{"compound": "HfO3", "space_group": "Cmcm, orthorhombic", "method": "rev-vdW-DF2", "remark": "doubtful", "hole effective mass (harmonic mean over directions) [m_e]": 3.332}
{"compound": "SrB2PtO6", "space_group": "R-3, rhombohedral", "method": "PBEsol", "remark": "without LO-TO splitting", "highest optical phonon frequency at Γ [1/cm]": 1259}